First-principles data

tetragonal Zn5Zr4Hf (P4/mmm)
functional: hybrid DFT (HSE06)
calculated gap between filled and empty levels: 0.000 eV

tetragonal Zn2CuNiPt2Ti2 (P-4m2), neutral nickel vacancy (V(Ni)), 32-atom cell, chemical potentials of the pure elements
functional: hybrid DFT (HSE06)
remark: doubtful: it includes the strain energy of another functional's geometry
formation energy: 0.5 eV

TiTaIr2Co4 (Pmm2)
functional: DFT-PBEsol
lattice constant a: 3.657 Å
lattice constant b: 3.671 Å
lattice constant c: 7.370 Å
density: 14.25 g/cm³
mean distance to the nearest neighbour: 2.557 Å
mean distance from Ta to its 12 nearest neighbours: 2.582 Å

monoclinic Zr2Hf2CN (C2)
functional: DFT (r2SCAN)
density: 9.522 g/cm³
mean distance to the nearest neighbour: 2.243 Å
mean distance from Zr to its 3 nearest neighbours: 2.272 Å
mean distance from Hf to its 3 nearest neighbours: 2.259 Å

hexagonal CoIr3 (P-6m2), nickel replacing iridium (Ni(Ir)) (next to 12 Ir), 1 out of 27
functional: DFT (r2SCAN)
substitution energy: -0.1 eV

Hf2Ti7MnNb2N12 (I4mm), middle pair
functional: DFT (r2SCAN)
lattice constant a: 6.128 Å
lattice constant c: 26.03 Å
shortest distance between the two Mn atoms: 4.333 Å

CsNa3La2Ru2O12 (P-4m2)
functional: SevenNet-l3i5 (machine-learned potential)
remark: doubtful: the cell and its end members may not have kept one structure
energy of mixing from Cs2LaRuO6 and Na2LaRuO6 in the Fm-3m structure: -1.315 meV/atom

monoclinic BiTeS(110) (C2/m), 16.4 Å slab
functional: DFT (LDA)
remark: doubtful: it includes the strain energy of another functional's geometry
surface energy: 0.4 J/m²

hexagonal Al3ZnSc3Ge2(10-10) (P-62m), 11.7 Å slab
functional: HISS
calculated band gap: 0.0 eV

tetragonal Ag2Pd9Cr (P4/mmm), lithium replacing palladium (Li(Pd)) (site 1 of 4), 1 out of 18
functional: PBEsol+DMFT
remark: not the ground state
largest lasting moment of a d shell in the paramagnet: 4.144 μB
largest instantaneous moment of a d shell: 4.259 μB

tetragonal PtCoFe(110) (I4mm), 3.8 Å slab
functional: hybrid DFT (HSE06)
remark: doubtful: the cells may be in different spin or electronic states, so their differences needn't come from the stated change
work function: 4.6 eV

MgVO3 (Cmcm), Sb substituting for Mg, 1 in 6
functional: DFT (r2SCAN)
substitution energy: 5.9 eV